First-principles data

r²SCAN+SOC gives SnGa5Ba5 (space group P-6m2) (r2SCAN-relaxed structure) a mean Fermi velocity v_F of 4.74 ×10⁵ m/s.

r²SCAN+SOC predicts that Ni5SrP3 (space group Cmcm) (at the r2SCAN equilibrium geometry, lattice constants ordered a < c < b) has a mean Fermi velocity v_F of 2.97 ×10⁵ m/s.

DFT-r2SCAN predicts that SnNi2Hf2 (space group P42/mnm) (r2SCAN-relaxed structure) has a mean Fermi velocity v_F of 3.26 ×10⁵ m/s.

r²SCAN+SOC predicts that CdHf (space group P4/nmm) (r2SCAN-relaxed structure) has a mean Fermi velocity v_F of 6.61 ×10⁵ m/s.

DFT-HSE06 predicts that Cu4La3P4O2 (space group I4/mmm) (r2SCAN-relaxed structure) has a mean Fermi velocity v_F of 6.03 ×10⁵ m/s.

DFT-HSE06 gives AlB2-type zirconium boride (r2SCAN-relaxed structure) a mean Fermi velocity v_F of 10.7 ×10⁵ m/s.

LAK predicts that Ta3Li2N5 (space group C2/m) (r2SCAN-relaxed structure, b < c < a) has a mean Fermi velocity v_F of 6.41 ×10⁵ m/s.

DFT-r2SCAN predicts that Sc5Si3 (space group P63/mcm) (r2SCAN-relaxed structure) has a mean Fermi velocity v_F of 2.20 ×10⁵ m/s.

LAK gives Li2Pd3B (space group P4332) (r2SCAN structure) a mean Fermi velocity v_F of 3.69 ×10⁵ m/s.

LAK gives Sn6Ru4Y (space group I-42m) (r2SCAN-relaxed structure) a mean Fermi velocity v_F of 1.67 ×10⁵ m/s.

DFT-r2SCAN gives Ag4Sc (space group I4/m) (r2SCAN-relaxed structure) a mean Fermi velocity v_F of 6.45 ×10⁵ m/s.

DFT-HSE06 gives V2HfH4 (space group I41/a) (r2SCAN-relaxed structure) a mean Fermi velocity v_F of 3.75 ×10⁵ m/s.

LAK predicts that jacutingaite (Pt2HgSe3) (r2SCAN-relaxed structure) has a mean Fermi velocity v_F of 5.34 ×10⁵ m/s.

DFT-PBEsol predicts that Ru2Lu3Ge3 (space group Cmcm) (relaxed using the r2SCAN functional, a the shortest axis and c the longest) has a mean Fermi velocity v_F of 3.38 ×10⁵ m/s.

r²SCAN+SOC gives ScAlGe (space group Cmcm) (r2SCAN structure, axes a < c < b) a mean Fermi velocity v_F of 6.58 ×10⁵ m/s.

DFT-r2SCAN gives Fe2P-type Pt2Ge (r2SCAN-relaxed structure) a mean Fermi velocity v_F of 7.70 ×10⁵ m/s.